DFT results

* amorphous In-Zn oxide (In:Zn = 1:5), Zn atom (bonded to 4 O; 2.70 Å from the defect) at an O vacancy (charge 0; the missing O was bonded to 4 Zn; nearest metals Zn at 1.6 Å, Zn at 1.8 Å, Zn at 1.8 Å, Zn at 2.2 Å and Zn at 2.7 Å): r²SCAN (remark: not checked against measurements; a learned potential made the glass; it may ionize in a larger cell; with the core hole its sign may differ) initial-state Zn 1s core-level binding energy shift relative to the Zn average in the defect-free film -0.24 eV, initial-state ΔBE(Zn 1s) vs. the same atom without the defect 0.01 eV
* amorphous gallium-zinc oxide (1:5 Ga:Zn), Zn atom (bonded to 3 O and 1 H; to 4 O without the defect; 1.65 Å from the defect) at an O vacancy holding one H (charge -1; as H on metal; the missing O was bonded to 4 Zn; nearest metals Zn at 1.9 Å, Zn at 2.0 Å, Zn at 2.1 Å, Zn at 2.2 Å and Zn at 3.4 Å): r²SCAN (remark: not checked against measurements; a learned potential made the glass; it may ionize in a larger cell; metals trap two of the electrons, and in HSE06 such forms are almost never as stable as charge +1; without the cell's charged background, about 0.2 eV higher per unit of positive charge; with the core hole its sign may differ) initial-state Zn 1s core-level binding energy shift relative to the Zn average in the defect-free film 0.40 eV, initial-state ΔBE(Zn 1s) vs. the same atom without the defect 0.26 eV
* amorphous InGaZnO_x (In/Ga/Zn molar ratio 1/3/6), Zn atom (bonded to 4 O; 3.62 Å from the defect) at interstitial H (charge +1; as a hydroxyl; nearest metals Ga at 2.4 Å, Ga at 2.5 Å, Zn at 2.8 Å, In at 3.4 Å and Zn at 3.5 Å): r²SCAN (remark: not checked against measurements; a learned potential made the glass; without the cell's charged background, about 0.2 eV higher per unit of positive charge; with the core hole its sign may differ) initial-state Zn 1s core-level binding energy shift relative to the Zn average in the defect-free film -0.16 eV, initial-state ΔBE(Zn 1s) vs. the same atom without the defect 0.06 eV
* amorphous Ga-Zn oxide (Ga:Zn = 1:2), Zn atom (bonded to 4 O; 2.49 Å from the defect) at an O vacancy (charge +2; the missing O was bonded to 1 Ga and 3 Zn; nearest metals Zn at 2.1 Å, Ga at 2.3 Å, Zn at 2.5 Å, Zn at 2.7 Å and Zn at 2.9 Å): r²SCAN (remark: not checked against measurements; a learned potential made the glass; includes a lasting rearrangement of the glass; without the cell's charged background, about 0.2 eV higher per unit of positive charge; with the core hole its sign may differ) initial-state Zn 1s core-level binding energy shift relative to the Zn average in the defect-free film 0.25 eV, initial-state ΔBE(Zn 1s) vs. the same atom without the defect 0.18 eV